Calculations on the reaction O-H* + Ru(tmm)(CO)3 → O-Ru(CO)3(tmm·H)* (Ru(tmm)(CO)3 = tricarbonyl(trimethylenemethane)ruthenium) at a full inhibitor layer of benzotriazole (bound by benzotriazole + OH* → C6H4N3* + H2O; 2.1 per nm²) on amorphous SiO$_{2}$ with 4.1 OH/nm² (simulation cell cross-section 1.45 nm²) with rev-vdW-DF2//r2SCAN+rVV10 (remark: not checked against measurements; one patch of a glass that a learned potential made; the slab has a lower form) yield a transition-state energy (relative to the separated reactants) of 0.82 eV, an activation barrier (from the adsorbed state) of 1.53 eV, a shift of the transition-state energy by the inhibitor (inhibited less uninhibited surface, each at its best site) of 0.59 eV and a reaction energy (from the separated reactants to the adsorbed products) of -0.48 eV.